We ran ωB97M(2)//PBE0-D3(BJ) on the gas-phase reaction [ZnHCl]2 → 2 ZnHCl (remark: not checked against measurements) and found that its dissociation enthalpy at 298 K is 73.7 kJ/mol.